When an As vacancy with extra H near the Ga-terminated GaAs(001)/Al₂O₃ interface (1.7 Å into the GaAs from interface 1, the upper cation-terminated (001) face of GaAs against Al2O3) is calculated with TASK (remark: one site in one model; one charge is only metastable; the passivant doesn't stay bonded at the defect; includes a wider rearrangement of the stack; its depth differs with its charge; the same calculation in HSE06 missed its lab check), the thermodynamic charge transition level ε(+4/+2) referenced to the GaAs valence band maximum is -0.83 eV, the thermodynamic charge transition level ε(+3/+2) referenced to the GaAs valence band maximum is -1.76 eV and the thermodynamic charge transition level ε(0/-1) referenced to the GaAs valence band maximum is 1.77 eV.